| crystal | case | theory | remark | work function Φ [eV] |
|---|---|---|---|---|
| Nb2MoReSeS7 | sheet | PBE | doubtful | 5.4 |
| CoNiO4 (cobalt nickel oxide) | isolated sheet, +2% uniaxial strain along the shortest lattice vector | WC | - | 7.8 |
| CuSnO2 (copper tin oxide) | isolated sheet | PBE | doubtful | 5.1 |
| FeBi2Se4 (iron bismuth selenide) | isolated sheet | MS2 | - | 5.0 |
| VSnSe4 (vanadium tin selenide) | isolated sheet, biaxially strained in plane by +0.75% | PBE | - | 5.6 |
| WMoTe4 (tungsten molybdenum telluride) | isolated sheet | PBE | - | 4.4 |
| Zr2TaNbS4Se4 | isolated sheet | PBEsol | doubtful | 5.3 |
| TiSeTe | sheet | PBEsol | - | 5.3 |
| RuNiF6 (ruthenium nickel fluoride) | isolated sheet | LAK | not the ground state | 7.2 |
| Fe2PCl | isolated sheet, uniaxial strain of +1% parallel to the shortest primitive vector, no Poisson relaxation | PBE | doubtful: the cells may differ in a second way, such as a distortion that only some of them made, so their differences needn't come from the stated change | 5.5 |
| cobalt dioxide | isolated sheet, uniaxial ΔL/L_0 = +3.2% along the in-plane direction orthogonal to a shortest lattice vector | WC | - | 7.7 |
| ZrReSe4 | sheet, on the lattice of MoReSe4 | PBE | - | 5.2 |
| molybdenum ditelluride | isolated sheet, +6% uniaxial strain along the shortest lattice vector | r²SCAN | doubtful | 5.0 |
| TiSSe | sheet, +2.4% uniaxial strain in its plane, at right angles to a shortest lattice vector | PBEsol | - | 5.5 |
| BiGaSe2Te | isolated sheet | PBE | - | 5.5 |
| HgGaSSe | sheet, -1% biaxial strain in its plane | r²SCAN | doubtful | 6.0 |
| FeBr2 | sheet, +1% biaxial strain in its plane | PBEsol | - | 5.2 |
| LuTaS2Se2 | isolated sheet, biaxially strained in plane by -0.5% | RPBE | doubtful | 5.6 |
| NbWSe4 (niobium tungsten selenide) | isolated sheet | PBE | - | 5.3 |
| VZrSe4 (vanadium zirconium selenide) | isolated sheet, biaxially strained in plane by +1.2% | PBE | - | 5.5 |
| molybdenum disulphide | isolated sheet | PBE | - | 5.1 |
| LuNbS6 (lutetium niobium sulfide) | isolated sheet | r²SCAN | - | 6.1 |
| TiGePTe2 | sheet, +1% biaxial strain in its plane | PBEsol+SOC | doubtful | 5.0 |
| Hf2Te2P | sheet, on the lattice of Ti2Te2P | PBEsol | - | 4.7 |